Computed values

Formula & System & Theory & Remark & Mean ICOHP per Cl-Ga bond, added Cl with 1 Ga neighbors [eV] & Average Cl–Ga ICOBI of added Cl atoms coordinated to 1 Ga \\
\hline
GaN(0001), with NH2 on three in four of the top Ga atoms and NH3 on the rest, after replacing 2.9 NH2 per nm² by Cl & 1.05 nm² cell & r²SCAN+rVV10 & from a provisional projection; the polar slab has an unscreened field & -5.75 & 0.70 \\